Q: What does r²SCAN+rVV10 give for a surface Ir atom (bonded to 9 Ir, and to N of the adsorbate; 0.1 Å above the adsorbate-free surface's top heavy atom) beside intact adsorbed aniline on bare Ir(111) (coverage 0.98 per nm²)?
A: The lower end of the Ir–Ir bond-length range is 2.69 Å, the length of the longest iridium–iridium bond is 2.77 Å and the bond length between surface Ir and adsorbate N is 2.20 Å.